Simulation summary

When Sr$_{3}$Al$_{3}$N$_{5}$ [P-1, triclinic] is calculated with DFT-r2SCAN, the CBM effective mass is 0.35 m_0. We ran r2SCAN+U on RaCe$_{2}$VO$_{5}$ [Immm, orthorhombic] and found that its 2p orbital population per O atom (occupied states) is 4.9 and its centre of gravity of the occupied O 2p states with respect to the top of the valence band is -4.45 eV. We ran DFT-r2SCAN on Sc$_{8}$Sb [I4/mmm, tetragonal] and found that its volume is 24.0 Å³/atom. When AgHg$_{3}$SbO$_{6}$ [R-3c, rhombohedral] is calculated with DFT-r2SCAN, the effective mass of conduction electrons within the a–b plane is 0.61 m_0 and the electron effective mass along c is 0.98 m_0.